{"formula": "L12 NbRh3", "case": "at the lattice parameters of HfRh3", "xc": "DFT (PBEsol)", "theoretical band gap [eV]": 0.00}